First-principles data

ordered Sn0.5Si0.5S2 (P-4m2)
functional: LDA
electron effective mass: 0.45 electron masses

TiPb9O11 (P4), -2.25% isotropic strain within the (001) plane
functional: LDA
electron effective mass: 0.54 electron masses

LiNCO (R3m)
functional: GLLB-SC
electron effective mass: 0.69 electron masses

HfSnSe4 (P-3m1)
functional: optB88-vdW
electron effective mass: 0.39 electron masses

WMo3S8 (P-6m2), -0.75% uniaxial strain along [11-20]
functional: r²SCAN
remark: doubtful
electron effective mass: 0.57 electron masses

AlGaO3 (Cm), +1.5% isotropic strain within the (100) plane
functional: GGA-PBEsol
electron effective mass: 0.31 electron masses

YLa3O6 (Cm)
functional: GGA-PBEsol
electron effective mass: 1.20 electron masses

rocksalt AgCl (Fm-3m)
functional: LDA
electron effective mass: 0.25 electron masses
measured: electron mass 0.43 m_e

AlGa2LuO6 (Cm)
functional: LAK
electron effective mass: 0.34 electron masses

Sn2Ge2SSe3 (Pm)
functional: GGA-PBE
electron effective mass: 0.30 electron masses

Ge4P2BrCl, 2D sheet
functional: LDA
electron effective mass: 0.46 electron masses

ScAl2GaO6 (R3), +1.12% shear strain between [1-100] and [0001]
functional: GGA-PBEsol
electron effective mass: 0.44 electron masses

Sn5ZnO6 (Pmm2), +2% uniaxial strain along [010], other dimensions held
functional: r2SCAN+D3(BJ)
electron effective mass: 0.43 electron masses

ZrOS (P213)
functional: r2SCAN+rVV10
electron effective mass: 0.96 electron masses

Sr4ZrTi3O12 (Pmmm), at 2 GPa
functional: r²SCAN
electron effective mass: 0.66 electron masses

SnZrSr2O6 (P4/m), +1% isotropic strain within the (001) plane
functional: AM05
electron effective mass: 0.44 electron masses

InSc2Y2N5 (R3m), -4.5% isotropic strain within the (11-20) plane
functional: LDA
remark: doubtful
electron effective mass: 0.32 electron masses

Pb2MgMoO6 (C2/m)
functional: revPBE+U
electron effective mass: 1.11 electron masses

NbKRb2O8 (I-42m)
functional: GGA-PBEsol
electron effective mass: 2.27 electron masses

HfSiC2 (P6_3mc)
functional: GGA-PBEsol
electron effective mass: 0.50 electron masses

Li5F3Cl2 (R-3m), at 6 GPa
functional: GGA-PBEsol
electron effective mass: 0.74 electron masses

CaBaOSe (P4/mmm)
functional: LDA
electron effective mass: 0.39 electron masses

beta-HgCu2I4, -2.4% isotropic strain within the (100) plane
functional: r²SCAN
electron effective mass: 0.24 electron masses

cubic CsPbBr3 (Pm-3m)
functional: LAK
electron effective mass: 0.25 electron masses